Task: estimate the DFT-r2SCAN result for a (02-21) slab of kagome Sn₂Fe₃ (remark: perhaps lowered by a distortion).
Answer: surface energy 1.15 J/m²

Q: What does DFT-r2SCAN give for a (01-12) slab of GdLi₃As₂ (P-3m1, no. 164)?
A: The surface energy is 0.76 J/m².

Task: estimate the r2SCAN+rVV10 result for a (101) slab of Pt₃Ca₅ (I4/mcm, no. 140).
Answer: surface energy 0.88 J/m²

Task: estimate the DFT-r2SCAN result for the (110) surface of Zr3In2N (P4132).
Answer: surface energy 1.33 J/m²

Q: What does DFT-r2SCAN give for the (001) surface of Ag16Cu8MoP7Se32 (P1) (remark: may be polar)?
A: The surface energy is 0.31 J/m².

Q: What does DFT-r2SCAN give for a (11-1) slab of W₃I₇ (C2/c, no. 15) (remark: may be polar)?
A: The surface energy is 0.12 J/m².

Task: estimate the DFT-r2SCAN result for a (10-14) slab of Mo₂W₃Nb₂ (R-3m, no. 166).
Answer: surface energy 3.30 J/m²

Q: What does DFT-r2SCAN give for a (411) slab of Cu₈Mg (I4/mmm, no. 139)?
A: The surface energy is 1.55 J/m².

Task: estimate the r2SCAN+U+rVV10 result for a (101) slab of CdCuF₄ (I4/mcm, no. 140).
Answer: surface energy 0.83 J/m²

Q: What does r2SCAN+rVV10 give for a (021) slab of TaSn₁₁Pb₄Te₁₆ (Cm, no. 8)?
A: The surface energy is 0.34 J/m².

Task: estimate the DFT-r2SCAN result for a (011) slab of GaAgTeSe (I2₁2₁2₁, no. 24).
Answer: surface energy 0.29 J/m²

Q: What does r2SCAN+rVV10 give for a (001) slab of ordered Mg₀.₂Hg₀.₈Te (I-4m2, no. 119) (remark: may be polar)?
A: The surface energy is 1.04 J/m².

Task: estimate the DFT-r2SCAN result for a (111) slab of BeGeN₂ (C222, no. 21) (remark: may be polar).
Answer: surface energy 2.72 J/m²

Q: What does DFT-r2SCAN give for a (110) slab of Li₂B (Cmcm, no. 63)?
A: The surface energy is 0.63 J/m².

Q: What does DFT-r2SCAN give for a (201) slab of NiHg₇Rb₁₆F₃₂ (Pmmm, no. 47)?
A: The surface energy is 0.30 J/m².

Q: What does r2SCAN+rVV10 give for a (010) slab of MoCd₈Hg₃Te₁₂ (P1, no. 1) (remark: perhaps lowered by a distortion)?
A: The surface energy is 0.38 J/m².

Task: estimate the DFT-r2SCAN result for a (0001) slab of hcp rhenium (P6₃/mmc, no. 194).
Answer: surface energy 2.77 J/m²

Q: What does DFT-r2SCAN give for the (010) surface of HfSn15O32 (Fmmm)?
A: The surface energy is 1.38 J/m².

Task: estimate the r2SCAN+rVV10 result for a (10-12) slab of Pb₃Sc₅ (P6₃/mcm, no. 193).
Answer: surface energy 1.26 J/m²

Q: What does DFT-r2SCAN give for the (211) surface of Ca2ZnAs2 (Ibam)?
A: The surface energy is 0.70 J/m².

Task: estimate the r2SCAN+rVV10 result for the (112) surface of Pt5ZnAs (P4/mmm).
Answer: surface energy 1.77 J/m²

Task: estimate the DFT-r2SCAN result for a (001) slab of SnCa₄N₄ (P-1, no. 2) (remark: may be polar).
Answer: surface energy 1.14 J/m²

Q: What does r2SCAN+rVV10 give for the (001) surface of Ag2HgSiTeS3 (Cm)?
A: The surface energy is 0.42 J/m².

Task: estimate the r2SCAN+U result for a (331) slab of V₂TiO₄ (Fd-3m, no. 227).
Answer: surface energy 1.77 J/m²